Task: estimate the DFT (r2SCAN) result for orthorhombic LaBiS2Cl2 [No. 31].
Answer: ρ_calc 4.95 g cm⁻³, energy above the lowest-energy combination of other phases 44 meV atom⁻¹ and cohesive energy 4.18 eV atom⁻¹

Task: estimate the DFT (r2SCAN) result for Zr5Sb3Se [P63/mcm].
Answer: ρ_calc 7.71 g cm⁻³, energy above the lowest-energy combination of other phases 33 meV atom⁻¹, cohesive energy 5.25 eV atom⁻¹ and electronic DOS g(E_F) 0.61 per eV per atom

Task: estimate the DFT (r2SCAN) result for trigonal V4AlGeC2 [No. 164].
Answer: ρ_calc 5.77 g cm⁻³, energy above the lowest-energy combination of other phases 7 meV atom⁻¹, cohesive energy 5.73 eV atom⁻¹ and electronic DOS g(E_F) 0.53 per eV per atom

Q: What does DFT (r2SCAN) give for orthorhombic MgSiAsP [No. 24]?
A: The ρ_calc is 2.98 g cm⁻³ and the energy above the lowest-energy combination of other phases is 5 meV atom⁻¹.

Task: estimate the r²SCAN+rVV10 result for rhombohedral PdTe4Se3 [No. 166].
Answer: ρ_calc 7.01 g cm⁻³, energy above the lowest-energy combination of other phases 92 meV atom⁻¹, cohesive energy 2.87 eV atom⁻¹ and electronic DOS g(E_F) 0.60 per eV per atom

Task: estimate the r²SCAN+rVV10 result for Ba2NH [P-3m1].
Answer: ρ_calc 5.35 g cm⁻³, energy above the lowest-energy combination of other phases -40 meV atom⁻¹ and cohesive energy 3.63 eV atom⁻¹

Q: What does r²SCAN+rVV10 give for tetragonal BaZnPo2 [No. 140]?
A: The ρ_calc is 7.71 g cm⁻³, the energy above the lowest-energy combination of other phases is 52 meV atom⁻¹ and the cohesive energy is 3.22 eV atom⁻¹.

Q: What does r²SCAN+rVV10 give for monoclinic NaCrTiS4 [No. 6]?
A: The ρ_calc is 2.97 g cm⁻³, the energy above the lowest-energy combination of other phases is 9 meV atom⁻¹ and the cohesive energy is 4.53 eV atom⁻¹.

Q: What does DFT (r2SCAN) give for β-TiPt?
A: The ρ_calc is 12.77 g cm⁻³, the energy above the lowest-energy combination of other phases is 172 meV atom⁻¹, the cohesive energy is 6.02 eV atom⁻¹ and the electronic DOS g(E_F) is 1.24 per eV per atom.

Q: What does r²SCAN+rVV10 give for tetragonal BaRh2P2 [No. 139]?
A: The ρ_calc is 6.88 g cm⁻³, the energy above the lowest-energy combination of other phases is -93 meV atom⁻¹, the cohesive energy is 5.29 eV atom⁻¹ and the electronic DOS g(E_F) is 0.62 per eV per atom.

Q: What does DFT (r2SCAN) give for tetragonal NaCaCu2N2 [No. 115]?
A: The ρ_calc is 4.06 g cm⁻³, the cohesive energy is 3.69 eV atom⁻¹ and the electronic DOS g(E_F) is 0.283 per eV per atom.

Q: What does DFT-PBE give for trigonal KBa2Au3 [No. 164]?
A: The ρ_calc is 7.77 g cm⁻³, the energy above the lowest-energy combination of other phases is 41 meV atom⁻¹, the cohesive energy is 2.88 eV atom⁻¹ and the electronic DOS g(E_F) is 0.71 per eV per atom.

Task: estimate the DFT (r2SCAN) result for HfCoSn [P-62m].
Answer: ρ_calc 11.44 g cm⁻³, energy above the lowest-energy combination of other phases 13 meV atom⁻¹, cohesive energy 5.16 eV atom⁻¹ and electronic DOS g(E_F) 0.21 per eV per atom

Task: estimate the DFT (r2SCAN) result for tetragonal RaAcPt2 [No. 141].
Answer: ρ_calc 10.90 g cm⁻³, energy above the lowest-energy combination of other phases 71 meV atom⁻¹, cohesive energy 5.03 eV atom⁻¹ and electronic DOS g(E_F) 0.43 per eV per atom

Task: estimate the r²SCAN+rVV10 result for trigonal Mg2Zn2Ta2O9 [No. 147] (no spin).
Answer: ρ_calc 7.06 g cm⁻³ and cohesive energy 6.03 eV atom⁻¹

Q: What does r²SCAN+rVV10 give for trigonal Mg7HgTa4O18 [No. 143]?
A: The ρ_calc is 6.97 g cm⁻³, the energy above the lowest-energy combination of other phases is 25 meV atom⁻¹ and the cohesive energy is 6.21 eV atom⁻¹.

Task: estimate the DFT (r2SCAN) result for sulvanite (Cu3VS4).
Answer: ρ_calc 3.95 g cm⁻³, energy above the lowest-energy combination of other phases -124 meV atom⁻¹ and cohesive energy 4.24 eV atom⁻¹
As measured, Cu3VS4 (P-43m) has a density of 3.86 g/cm³ (sulvanite).

Task: estimate the DFT-PBE result for hexagonal LiReIr4Zn2 [No. 187].
Answer: ρ_calc 15.92 g cm⁻³, energy above the lowest-energy combination of other phases 58 meV atom⁻¹, cohesive energy 5.31 eV atom⁻¹ and electronic DOS g(E_F) 0.76 per eV per atom

Q: What does DFT (r2SCAN) give for trigonal Li4(BH4)Cl3 [No. 159]?
A: The ρ_calc is 1.46 g cm⁻³, the energy above the lowest-energy combination of other phases is 13 meV atom⁻¹ and the cohesive energy is 3.35 eV atom⁻¹.

Q: What does DFT-PBEsol give for tetragonal CaCu2Al2 [No. 139]?
A: The ρ_calc is 4.22 g cm⁻³ and the electronic DOS g(E_F) is 0.52 per eV per atom.

Q: What does DFT-PBEsol give for cubic LiCaF3 [No. 221]?
A: The ρ_calc is 3.42 g cm⁻³.

Task: estimate the DFT (r2SCAN) result for BaCa2PbH2 [P-3m1].
Answer: ρ_calc 4.02 g cm⁻³, energy above the lowest-energy combination of other phases 144 meV atom⁻¹ and cohesive energy 2.87 eV atom⁻¹

Q: What does DFT (r2SCAN) give for monoclinic PbCr2Se4 [No. 10]?
A: The ρ_calc is 6.15 g cm⁻³, the cohesive energy is 3.59 eV atom⁻¹ and the electronic DOS g(E_F) is 0.015 per eV per atom.

Q: What does DFT (r2SCAN) give for orthorhombic Re2BeAlSi2 [No. 38]?
A: The ρ_calc is 10.15 g cm⁻³, the cohesive energy is 5.62 eV atom⁻¹ and the electronic DOS g(E_F) is 0.582 per eV per atom.

Q: What does DFT (r2SCAN) give for cubic Sc3Mg [No. 221]?
A: The ρ_calc is 2.70 g cm⁻³, the energy above the lowest-energy combination of other phases is 58 meV atom⁻¹, the cohesive energy is 3.41 eV atom⁻¹ and the electronic DOS g(E_F) is 0.95 per eV per atom.

Q: What does DFT (LDA) give for hexagonal TaTe2 [No. 194]?
A: The ρ_calc is 9.73 g cm⁻³ and the electronic DOS g(E_F) is 0.78 per eV per atom.
Measurements on TaTe2 (monoclinic, C2/m) find a density of 9.4 g/cm³ (298 K).

Task: estimate the DFT (r2SCAN) result for SrO [P63/mmc].
Answer: ρ_calc 5.09 g cm⁻³ and cohesive energy 5.20 eV atom⁻¹
In experiments on SrO (Fm-3m), the cohesive energy is 240 kcal/mol. In experiments on SrO (rock-salt, Fm-3m), the density is 5.1 g/cm³.

Task: estimate the r²SCAN+rVV10 result for orthorhombic K3InBr2Cl2 [No. 65].
Answer: ρ_calc 2.90 g cm⁻³, energy above the lowest-energy combination of other phases 43 meV atom⁻¹ and cohesive energy 3.16 eV atom⁻¹

Task: estimate the DFT (r2SCAN) result for Ba4O3(O2) [Pm].
Answer: ρ_calc 5.78 g cm⁻³, energy above the lowest-energy combination of other phases 11 meV atom⁻¹ and cohesive energy 5.01 eV atom⁻¹

Q: What does DFT-PBE give for PdSn [Pm-3m]?
A: The ρ_calc is 9.77 g cm⁻³, the energy above the lowest-energy combination of other phases is 163 meV atom⁻¹, the cohesive energy is 3.80 eV atom⁻¹ and the electronic DOS g(E_F) is 0.47 per eV per atom.

Task: estimate the DFT (r2SCAN) result for orthorhombic LiHF2 [No. 58].
Answer: ρ_calc 2.45 g cm⁻³, energy above the lowest-energy combination of other phases 8 meV atom⁻¹ and cohesive energy 3.87 eV atom⁻¹
In experiments on LiHF2 (R-3m), the density is 2.22 g/cm³.

Q: What does DFT (r2SCAN) give for tetragonal HfTiIr6 [No. 123]?
A: The ρ_calc is 19.35 g cm⁻³, the energy above the lowest-energy combination of other phases is 5 meV atom⁻¹, the cohesive energy is 7.53 eV atom⁻¹ and the electronic DOS g(E_F) is 0.67 per eV per atom.